Simulation summary

- TiCrH (space group Amm2), (010) surface, 6.4 Å film: PBE (remark: doubtful) E_vac − EF 3.7 eV
- Ni, (001) surface, 3.5 Å thick: PBE magnetic moment 0.7 μB/atom
- MoO3 (space group Ama2): PBE+D3(BJ) (remark: doubtful) a 6.676 Å, unit-cell parameter c 3.988 Å
- Ta6GeSi (space group Pm-3), Al-on-Si substitution (Al_Si), on 1 of 4 sublattice sites: MACE-MPA-0 (machine-learned potential) substitution energy 0.5 eV